First-principles data

At the PBE+D3(BJ) level, a two-dimensional structure of monoclinic BiSbTe3 in C2/m (thickness 1 layer) shows an ionization potential (IP) of 5.09 eV.
At the GGA-PBE level, the (11-20) surface of Cd2SSe in R3m (6.3 Å film) shows an ionization potential (IP) of 5.74 eV.
At the r2SCAN+rVV10+SOC level, a sheet of MoSTe in Cm (3 layers) (remark: doubtful) shows an ionization potential (IP) of 5.55 eV.
According to DFT-LDA, a two-dimensional structure of r-boron nitride (number of layers: 3) (remark: doubtful) has an ionization potential (IP) of 6.14 eV.
At the HSE06@PBE level, a two-dimensional structure of trigonal WSSe in P3m1 (thickness 1 layer) (remark: doubtful) shows an ionization potential (IP) of 6.01 eV.
At the PBE+D3(BJ) level, a sheet of Sn5S7Se3 in Cm (2 layers) (remark: doubtful) shows an ionization potential (IP) of 6.24 eV.
According to GGA-PBE, a trigonal Cd2AsCl(11-20) slab in P3m1 (slab thickness = 6.7 Å) has an ionization potential (IP) of 5.27 eV.
At the GGA-PBE level, a (0001) film of Rh2S3 (about 8 Å thick, with Al for the outermost Rh) shows an ionization potential (IP) of 6.06 eV.
According to GGA-PBE, a thin (001)-oriented layer of indium(I) chloride (InCl) (thickness ≈ 9 Å, Ag substituted for the outermost In) has an ionization potential (IP) of 6.10 eV.
According to SCAN, the (10-10) surface of PbCdS2 in R-3m (3.5 Å film) has an ionization potential (IP) of 4.46 eV.
According to HSE06@PBE, a hexagonal yttria(0001) slab in P-3m1 (slab thickness = 17.7 Å) has an ionization potential (IP) of 7.51 eV.
At the rSCAN level, a sheet of HfSSe in P21/m (3 layers) shows an ionization potential (IP) of 6.20 eV.